DFT results

single Mn adatom at a close-packed step on vicinal Ag(100) / PBEsol (remark: the same calculation in r2SCAN+rVV10 missed its lab check on metal adatoms) / energy change on adsorbing a free atom at the step's foot (negative if bound) -3.002 eV
single Ag adatom at a square-microfacet (A-type) step on the Zr(0001) surface / RPBE (remark: the same calculation in r2SCAN+rVV10 missed its lab check on metal adatoms; the slab's magnetism may be an artefact) / energy change on adsorbing a free atom at the step's foot (negative if bound) -2.810 eV
adsorbed Hf monomer at a type-B step (triangular microfacet) on Cu(111) / PBEsol (remark: the same calculation in r2SCAN+rVV10 missed its lab check on metal adatoms; the adatom is metastable, as it's lower once it enters or rearranges the surface) / energy change on adsorbing a free atom at the step's foot (negative if bound) -6.175 eV
adsorbed Mn monomer at a type-B step (triangular microfacet) on Zn(0001) / RPBE (remark: the same calculation in r2SCAN+rVV10 missed its lab check on metal adatoms; the adatom is metastable, as it's lower once it enters or rearranges the surface) / energy change on adsorbing a free atom at the step's foot (negative if bound) -2.124 eV
a single Ir adatom at an A step (with a square microfacet) of Ti(0001) / PBEsol (remark: the same calculation in r2SCAN+rVV10 missed its lab check on metal adatoms; the adatom is metastable, as it's lower once it enters or rearranges the surface) / energy change on adsorbing a free atom at the step's foot (negative if bound) -9.809 eV
adsorbed Ni monomer at a type-B step (triangular microfacet) on Ir(111) / RPBE (remark: the same calculation in r2SCAN+rVV10 missed its lab check on metal adatoms) / energy change on adsorbing a free atom at the step's foot (negative if bound) -4.102 eV
adsorbed Sn monomer at a type-B step (triangular microfacet) on Au(111) / RPBE (remark: the same calculation in r2SCAN+rVV10 missed its lab check on metal adatoms) / energy change on adsorbing a free atom at the step's foot (negative if bound) -3.438 eV
a single Fe adatom at a close-packed step of Ni(100) / r2SCAN+rVV10 (remark: this method missed its lab check on metal adatoms) / energy change on adsorbing a free atom at the step's foot (negative if bound) -4.903 eV